First-principles data

zirconium monogermanide (ZrGe) in P6<sub>3</sub>/mmc by DFT (r2SCAN) => density of states N(E) averaged over approximately E<sub>F</sub> ± 0.2 eV 0.328 states/eV per atom, avg. Fermi velocity v<sub>F</sub> 4.908 10⁵ m/s, Drude plasma energy ħω_p averaged over directions 3.218 eV, ab-plane unscreened plasma frequency 3.081 eV, c-axis Drude plasma frequency 3.476 eV, ρ × λ (directional average) 26.80 10⁻¹⁶ Ω m²